Crystal, Symmetry, Method, Remark, Heat of formation [eV atom⁻¹]
BaCa2Pb3S6, C2/m, DFT (LDA), doubtful: it includes the strain energy of another functional's geometry, -1.40